Calculated properties

adsorbate-free Rh(111), band of the umbrella of CH3 bonded to O (one mode per cell) at the reacting site before the step OMe* + H* → MeOH (earlier: MeOH dissociates at a bond to H), computational cell 1.0 nm² in area | DFT (PBEsol) (remark: not checked against measurements) | IIR per cell (E ⊥ surface): 0.8 km/mol
cleavage of the Si–O bond by aqueous HF2⁻ in the SiF3-OSiH3 cluster model of SiO2, without additional explicit water molecules, etchant 1 mol L⁻¹, associative route | ωB97M-V/C-PCM//B3LYP-D4 (remark: this method missed its lab check; with so few waters the barrier may be far off) | ΔG‡ at 25 °C (maximum rise in G from the reactants or any prior minimum): 62.4 kJ/mol | log₁₀(k_TST/s⁻¹) per bond (25 °C, [etchant] = 1 M): 1.9
H2O adsorbed on Mo(321) already carrying 3.0 (CH3)3CN adsorbates per square nanometre, slab area 1.67 × 10⁻¹⁴ cm² per cell | rev-vdW-DF2 (remark: the layer rearranges into a lower form than its reference; the search may have missed a lower arrangement of the layer) | minimum adsorbate–surface O–Mo distance: 2.35 Å | maximum O–H bond distance in the adsorbate: 1.00 Å
aqueous ligand substitution [Fe(H2O)6]³⁺ + C4H13N3 → [Fe(C4H14N3)(OH)(H2O)3]³⁺ + 2 H2O, ligand, in any protonation state: diethylenetriamine | PBE0-D3(BJ)/SMD//B3LYP-D4 with no outer waters (remark: the same calculation in ωB97M-V/SMD missed its lab check; the method's mean absolute error on like measurements is 10.0 log units) | log10 of the stability constant at 25 °C: 29.7
one Pb atom on a substrate-free 1T-HfSe2 single layer with an isolated Se vacancy in the upper atomic plane of Se | RPBE on r2SCAN+rVV10 geometries (remark: not checked against measurements; may not be converged; assumes that the spin changes freely) | through-layer migration barrier for an atom landing on the upper face, relative to its landing site: 3.81 eV | crossing barrier from the lower face to the upper face, with the landed adatom as initial state: 2.71 eV
an NbOI2-type monolayer of NbOI2, at -1% biaxial strain, relaxed from a polar start | r2SCAN+rVV10 (remark: this method missed its lab check) | chain-axis polar displacement of the metal ions: 0.048 Å
Pd2Si (P-62m), La migration by the vacancy mechanism, on Pd's site, paired with a vacancy of Pd | optB86b-vdW on r2SCAN geometries (remark: the same calculation in r2SCAN missed its lab check; the whole cell distorts, so it may depend on the cell's size) | activation energy for diffusion with a frozen-in vacancy concentration: 0.79 eV
alpha-cristobalite SiO2(101) with mixed OSiMe3/OH termination (2.4 and 2.4 groups/nm², respectively), band of the Hf-Cl stretch of Cl bonded to Hf (2 modes per cell) at the reacting site after the step O-H* + HfCl4 → O-HfCl3* + HCl, computational cell 1.6 nm² in area | DFT (PBEsol) (remark: not checked against measurements; one of several forms of this termination; the product may have lower forms; less sure, as it couples to atoms that were held; rough, from few k-points) | IR intensity per cell summed over both in-plane directions: 150 km/mol
monoclinic HfO2, Ti_Hf-O_i complex, charge -1, spin 1/2, about C1 symmetry, nucleus: Ti with 7 O at 1.86 to 2.52 Å, part of the defect, 3.61 Å from the atom with the most spin | r2SCAN on HSE06 geometries (remark: not checked against measurements; this charge is never the stable one; the sign means little, as η is near 1) | ⁴⁷Ti quadrupolar coupling constant: -26.1 MHz
one O atom on free-standing monolayer h-BN with a single B vacancy whose 3 rim atoms are replaced by O, position: landing site | r2SCAN+rVV10 | perpendicular distance to the sheet mid-plane: 1.39 Å | Bader charge on O: -0.88 e | O magnetic moment integrated in the PAW sphere: 0.00 μB | minimum O(guest)–B(sheet) distance: 1.43 Å | minimum O(guest)–N(sheet) distance: 1.51 Å | greatest distance by which a membrane atom is displaced: 0.72 Å
slab model of the orthorhombic Pca21 Hf0.5Zr0.5O2 (111) surface (free-standing, 10 cation layers), c as the polar axis, Hf layers alternating with Zr layers, 45 Å² surface cell with 4 H2O added to each side and 1 H⁺ removed from the positive side and placed on the negative side | r2SCAN+rVV10 (remark: the same calculation in HSE06 missed its lab check; some molecules are loosely bound and turn easily; sensitive to the arrangement of H; the k-mesh can miss a band edge) | ionisation energy I from bulk Ev at the surface with positive bound charge: 5.89 eV | IP (bulk VBM, P⁻ surface): 5.04 eV
wurtzite-type Al0.86B0.14N(0001) capacitor with Si-terminated CoSi2(111) electrodes at zero bias, 8 cation planes thick, ordered alloy with zigzag chains of the rarer cation, fluorite-type CoSi2 strained to fit the film, abrupt single-domain model, planes counted from the interface that the polarization points away from | r2SCAN+rVV10 (remark: not checked against measurements; the electrode is strained by up to 7.1%; an electrode reconstructed) | mean cation Bader charge q_Bader in cation plane 7: 2.37 e | mean cation Bader charge q_Bader in cation plane 8: 2.25 e
monoclinic ZrO2, Cl_O-Si_Zr complex, charge +1, on the O site with 3 Zr at 2.05 to 2.16 Å, atom: O with 1 Si at 1.71 Å and 3 Zr at 2.14 to 2.32 Å, 1.7 Å from the defect | r2SCAN meta-GGA | ground-state Bader charge of O: -1.48 e | change in O Bader charge relative to the perfect crystal: -0.12 e
non-crystalline In–Ga–Zn oxide with [In]:[Ga]:[Zn] = 2:3:1, In atom (bonded to 5 O; 3.37 Å from the defect) at an O vacancy holding two H (charge 0; as two H on metals; the missing O was bonded to 2 In and 2 Ga; nearest metals Ga at 2.2 Å, In at 2.3 Å, In at 2.4 Å, Ga at 2.5 Å and In at 3.4 Å) | r2SCAN meta-GGA (remark: such values missed their lab check, which had only other elements; a learned potential made the glass) | nuclear quadrupole interaction constant C_Q(¹¹⁵In): 236 MHz | electric field gradient asymmetry parameter: 0.61
the aqueous reaction HOCl + GeH2(OH)(GeH3) → HCl + GeH2(OH)(OGeH3), undissociated molecules at 1 mol/L in pure water, no explicit solvent | DLPNO-CCSD(T)/CBS//B3LYP-D4 plus ωB97M-V/SMD solvation (remark: checked against only a few measurements) | G(products) − G(reactants) at 25 °C: -287.5 kJ/mol
Fe-doped wurtzite AlN with Fe on 8.33% of cation sites, unstressed, disorder represented by a single Al44Fe4N48 quasirandom cell | HSE06 hybrid DFT | static dielectric constant perpendicular to c at fixed strain: 8.13 | low-frequency dielectric constant for E ∥ c, clamped cell: 9.65
adsorbate-free Ir(111), band of the antisymmetric C-H stretch of CH3 bonded to Si (6 modes per cell) at the reacting site before the step SiMe3* → SiMe2* + Me* (earlier: SiMe3(NMe2) dissociates at its bond to NMe2), computational cell 1.0 nm² in area | rev-vdW-DF2 (remark: such values missed their lab check in r2SCAN+rVV10) | harmonic freq. (intensity-weighted avg.): 2988 cm^-1
B-doped GaAs (F-43m, 3.4×10²⁰ cm⁻³, 1.56% of Ga sites substituted), periodic dopants in charge state q = 0, undoped lattice parameters from r2SCAN, w/o SOC | TASK on r2SCAN geometries (remark: not checked against measurements) | number of free carriers per dopant atom in the host bands: 0.00
Si2 Ti1 (Fddd, no. 70), randomly distributed substitutional Mg on Ti sites, concentration 19% on the titanium sublattice, 6.2 per 100 sites overall | r2SCAN on PBEsol geometries | electronic density of states at the Fermi energy, N(EF): 0.36 states/(eV atom)
O interstitial near the SiO2/Si3N4 interface, interface 2, depth 1.5 Å (a-Si3N4), coordinated by 3 Si at charge +2 and by 2 Si at charge -2, EF = a-Si3N4 VBM, O2 reference molecules | HSE06 hybrid DFT (remark: one site in one model; the defect moves or rebonds away from this site; its depth differs with its charge; not checked against measurements) | E^f (q = -1): 2.24 eV | E^f (q = -2): 3.89 eV
reaction SiHCl3* → SiHCl2* + Cl* on Ni-terminated δ-Ni2Si(100) (axes b < a < c) precovered with 5.7 Cl per nm², slab area 1.05 × 10⁻¹⁴ cm² per cell | r2SCAN+rVV10//rev-vdW-DF2 (remark: not checked against measurements; the layer rearranges into a higher form than its reference, and a lower one may exist) | ΔEr (each adsorbed species calculated separately): -0.53 eV
Br-doped ZnSe (F-43m, 6.9×10²⁰ cm⁻³, 3.12% of Se sites substituted), periodic dopants in charge state q = 0, undoped lattice parameters from r2SCAN, w/o SOC | r2SCAN meta-GGA (remark: the same calculation in HSE06 missed its lab check; the sampled k-points may miss some valleys) | Fermi level relative to the valence band maximum: 2.993 eV | blue shift of the absorption edge: 1.265 eV | optical m* for n-type carriers: 0.395 m_0 | unscreened Drude plasma energy: 1.55 eV
amorphous indium-gallium oxide (3:1 In:Ga), O atom (bonded to 3 In; to 4 In without the defect; 2.37 Å from the defect) (the higher in coupling of 2 such) at interstitial H (charge -1; as a hydroxyl; nearest metals In at 2.4 Å, In at 2.6 Å, In at 2.8 Å, In at 2.8 Å and In at 3.5 Å) | LAK on r2SCAN geometries (remark: such values missed their lab check; a learned potential made the glass; it may ionize in a larger cell; metals trap two of the electrons, and in HSE06 such forms are almost never as stable as charge +1; includes a lasting rearrangement of the glass) | NQCC C_Q for ¹⁷O: 5.19 MHz
Ga DB backed by three N atoms near the interface of SiO2 with the polar faces of Al0.25Ga0.75N, 0.6 Å into the Al0.25Ga0.75N from interface 1, the metal face, (0001), of Al0.25Ga0.75N against SiO2, total charge 0, reaction: among the atoms of Ga• + HF, a step that breaks F-H and forms Al-F and O-H | r2SCAN meta-GGA (remark: one path at one site in one model; an end point may not be fully relaxed; not checked against measurements) | ΔEIS vs. DB⁰ + HF(g): -0.63 eV
Mg1 Se8 Zn7 (F-43m, no. 216), Sb_Zn defect, ordered alloy, 4b site with 4 Se nearest neighbors at an average distance of 2.47 Å, chemical potentials set to those of the pure elements | r2SCAN with HSE06 band edges (remark: not checked against measurements) | midgap formation energy: 2.65 eV | ground-state defect charge for EF − EV = Eg/2: 1 e
monoclinic Ga2O3, Ce_Ga defect, octahedrally coordinated Ga site, q = +1, without phonon-carrier scattering, orientation-averaged | r2SCAN + T-matrix and Boltzmann transport (remark: this method missed its lab check on dopants that give free carriers; the defect's scattering is probably a little low) | threshold defect concentration (10% decrease in lattice thermal conductivity κ_lat, 300 K): 1.7e+19 cm^-3 | threshold defect concentration (50% decrease in lattice thermal conductivity κ_lat, 300 K): 3.4e+20 cm^-3
tetragonal SrTiO3, Ag_Ti defect, charge 0, spin 1/2, about C1 symmetry, nucleus: Ti with 6 O at 1.87 to 2.05 Å, 3.96 Å from the atom with the most spin, mean of 2 alike | PBEsol on HSE06 geometries (remark: hardly checked against measurements for such a metal; this charge is never the stable one; some of the distortion may be the host's own) | isotropic hyperfine parameter a for ⁴⁷Ti: -10.3 MHz | dipolar hyperfine constant T for ⁴⁷Ti (A∥ = a_iso + 2T): -2.64 MHz
3C-SiC crystal (F-43m) with 1.5×10²¹ beryllium atoms per cubic centimeter incorporated on 3.12% of its carbon sites, neutral dopants in a periodic supercell, lattice constants fixed at the undoped r2SCAN values, -42m site symmetry, without SOC | LAK on r2SCAN geometries (remark: not checked against measurements; another form is close in energy, and other methods may prefer it; the valence band edge is ill-defined) | calculated VBM-referenced mean energy of the in-gap impurity band (IB) for majority spin: 0.53 eV | calculated lowest energy of the dopant-induced majority-spin band in the gap, referenced to the top of the valence band: 0.14 eV | calculated in-gap impurity band (IB) upper edge for majority spin (VBM = 0): 0.79 eV | majority-spin in-gap impurity band (IB) filling factor: 100 % | Be contribution to the majority-spin impurity band in the band gap: 24 % | contribution of the atoms neighboring Be to the majority-spin in-gap impurity band: 26 %
single Ru adatom on the Ta_0.75Cu_0.25 top layer of Ta(110) | transition-state theory on RPBE with r2SCAN+rVV10's prefactor (remark: not checked against measurements; the added element's arrangement is assumed; the prefactor is assumed, and may be tenfold off) | adatom-surface atom exchange rate per path at 25 °C: 0.035 s⁻¹ | adatom-surface atom exchange rate per path at 100 °C: 23 s⁻¹ | adatom-surface atom exchange rate per path at 250 °C: 36000 s⁻¹ | adatom-surface atom exchange rate per path at 400 °C: 2.1e+06 s⁻¹
non-crystalline In–Ga–Zn oxide with [In]:[Ga]:[Zn] = 10:1:1, 11 non-hydroxyl O atoms (those within 4 Å of the defect) at interstitial H (charge +1; as a hydroxyl; nearest metals In at 2.6 Å, Ga at 2.7 Å, In at 2.7 Å, In at 3.3 Å and In at 3.4 Å) | r2SCAN meta-GGA (remark: not checked against measurements; a learned potential made the glass; includes a lasting rearrangement of the glass; without the cell's charged background, about 0.2 eV higher per unit of positive charge) | mean initial-state chemical shift in O 1s binding energy with respect to the same sites in the defect-free host: 0.06 eV
amorphous indium-zinc oxide (1:1 In:Zn), hydroxyl's O at interstitial H (charge +1) | r2SCAN with half a core hole (remark: such values missed their lab check; a learned potential made the glass; some sites aren't minima in HSE06; some sites include a lasting rearrangement of the glass) | center of gravity of the O K-edge absorption between 528 and 548 eV, averaged over the 9 sites with 2 In and 1 Zn nearest neighbors (1 eV broadening, calibrated against the experimental ZnO peak): 539.88 eV | O K-edge XAS centroid (528–548 eV, 1 eV broadening, calibrated to the measured ZnO peak, averaged over the 8 O sites bonded to 3 In): 539.82 eV | center of gravity of the O K-edge absorption between 528 and 548 eV, averaged over the 6 sites with 1 In and 2 Zn nearest neighbors (1 eV broadening, calibrated against the experimental ZnO peak): 540.05 eV | O K-edge XAS centroid (528–548 eV, 1 eV broadening, calibrated to the measured ZnO peak, averaged over the 4 O sites bonded to 3 Zn): 540.04 eV | O K-edge XANES onset energy shift with respect to the same atom in the defect-free host, 28-site average: 2.00 eV | change in onset energy of an atom's O K-edge absorption on introducing the defect, lowest of 28 sites: 1.00 eV
gas-phase protolysis Ta((CH3)3CN)(N(CH3)2)3 + (CH3)2NNH2 → Ta(CH3N(CH3)NH)((CH3)3CN)(N(CH3)2)2 + HN(CH3)2 | transition-state theory with Eckart tunneling on r2SCAN-D4//ωB97X-D3(BJ) (remark: the same calculation in ωB97M-V missed its lab check on rates) | log10 of the high-pressure-limit rate constant (cm³ molecule⁻¹ s⁻¹) at 100 °C: -18.2 | log10 of the high-pressure-limit rate constant (cm³ molecule⁻¹ s⁻¹) at 200 °C: -17.9 | log10 of the high-pressure-limit rate constant (cm³ molecule⁻¹ s⁻¹) at 300 °C: -17.7 | log10 of the high-pressure-limit rate constant (cm³ molecule⁻¹ s⁻¹) at 400 °C: -17.5